First-principles data

CdIn2O4 (space group I41/amd), Tl substituting for Cd, 1 in 4 by r2SCAN+D3(BJ)-ATM => substitutional energy 1.52 eV
ordered YSc0.5In0.5N2 (space group R3m), aluminum on the indium site, 1/4 substitution by DFT (r2SCAN) => substitutional energy -1.65 eV
Fe3Pt2Ni7 (space group P4/mmm), Co substituting for Ni (next to 4 Fe and 8 Ni), 1 in 28 by r2SCAN+rVV10 (remark: doubtful: it includes the strain energy of another functional's geometry) => substitutional energy 0.11 eV
AlCoFe2 (space group Pmmm), silicon on the aluminum site, 1/8 substitution by DFT (r2SCAN) (remark: doubtful: it includes the strain energy of another functional's geometry) => substitutional energy -0.24 eV
Mo5Si3 (space group C2/c), zirconium on the molybdenum site (6-fold site), 1/20 substitution by DFT-PBEsol => substitutional energy 0.09 eV
zinc blende BeSe (space group F-43m), tellurium on the beryllium site, 1/27 substitution by DFT-PBEsol (remark: doubtful) => substitutional energy 4.88 eV
IrPS3Se (space group P-1), bismuth on the selenium site, 1/6 substitution by HSE06+D3(BJ) => substitutional energy 1.88 eV
Ti2InN (space group P63/mmc), Cd substituting for In, 1 in 8 by DFT (r2SCAN) => substitutional energy 0.25 eV
V2InYO8 (space group I-4m2), niobium on the vanadium site (site 2 of 2), 1/6 substitution by DFT-PBEsol => substitutional energy -0.07 eV
W13Ta3 (space group Amm2), niobium on the tantalum site (next to 2 Ta and 6 W), 1/6 substitution by r2SCAN+SOC (remark: doubtful: it includes the strain energy of another functional's geometry) => substitutional energy 0.16 eV
Pd6Cu2Ge (space group C2/m), As substituting for Ge, 1 in 4 by DFT (r2SCAN) => substitutional energy 0.51 eV
RhGeTe (space group Pbca), P substituting for Te, 1 in 8 by DFT-PBEsol (remark: doubtful) => substitutional energy 0.86 eV
4H-RuBaO3 (space group P63/mmc), bismuth on the ruthenium site, 1/8 substitution by hybrid DFT (HSE06) => substitutional energy 1.09 eV
CoNbTa (space group Fmmm), iridium on the cobalt site, 1/12 substitution by DFT-PBEsol => substitutional energy -0.44 eV
Rh4NiSi2 (space group R-3m), Ge substituting for Si, 1 in 8 by MACE-MPA-0 (machine-learned potential) => substitutional energy 0.90 eV
Sr3CaO4 (space group Pm-3m), N substituting for O (next to 6 Sr), 1 in 16 by DFT-PBEsol => substitutional energy 5.74 eV
stannite-type HgCu2GeS4, nickel on the mercury site, 1/4 substitution by DFT (LDA) (remark: doubtful: it includes the strain energy of another functional's geometry) => substitutional energy 0.26 eV
PbBiO2F (space group P21/m), In substituting for Pb, 1 in 6 by hybrid DFT (HSE06) (remark: doubtful: it includes the strain energy of another functional's geometry) => substitutional energy 0.55 eV
ordered Sn0.375Ge0.625Se0.125Te0.875 (space group P1), sulfur on the tellurium site (site 2 of 7), 1/14 substitution by DFT (LDA) => substitutional energy -0.30 eV
Mg3Ga (space group R-3m), Ge substituting for Ga (site 1 of 2), 1 in 8 by DFT-PBEsol => substitutional energy -0.04 eV
PdCu6Zn (space group P-6m2), Pt substituting for Pd, 1 in 6 by hybrid DFT (HSE06) => substitutional energy -0.14 eV
Zn3Cd3S2Se4 (space group Cm), aluminum on the zinc site (site 2 of 3), 1/9 substitution by DFT (r2SCAN) => substitutional energy 0.84 eV
VRbN2 (space group Fd-3m), phosphorus on the nitrogen site, 1/16 substitution by r2SCAN+D3(BJ)-ATM (remark: doubtful: the cell's symmetry or starting geometry may have kept it from a lower structure) => substitutional energy 1.75 eV
zinc-blende ZnS (space group F-43m), Te substituting for Zn, 1 in 16 by r2SCAN+rVV10 => substitutional energy 4.20 eV
SnNbS2Se2 (space group P-3m1), antimony on the tin site, 1/4 substitution by rVV10 => substitutional energy 0.96 eV
AuSb2S2 (space group P-1), Cd substituting for Au, 1 in 6 by DFT (LDA) (remark: doubtful: it includes the strain energy of another functional's geometry) => substitutional energy 0.48 eV
Cu2BeSiTe4 (space group I-42m), palladium on the copper site, 1/8 substitution by hybrid DFT (HSE06) (remark: doubtful: it includes the strain energy of another functional's geometry) => substitutional energy 0.37 eV
AlCo2Ge (space group Fm-3m), silicon on the aluminum site, 1/8 substitution by DFT-PBEsol => substitutional energy 0.25 eV
Ga4P3As (space group Pm), Si substituting for Ga (site 1 of 4), 1 in 16 by DFT (r2SCAN) (remark: doubtful) => substitutional energy 1.12 eV
PbO2 (space group Pnma), cobalt on the lead site, 1/8 substitution by DFT-PBEsol => substitutional energy 0.74 eV
BiGa2Au9 (space group P6/mmm), silicon on the gallium site, 1/6 substitution by PET-OMAD-S (machine-learned potential) => substitutional energy 0.49 eV
Au2IrSc (space group P4/mmm), hafnium on the scandium site, 1/8 substitution by DFT-PBEsol => substitutional energy 0.43 eV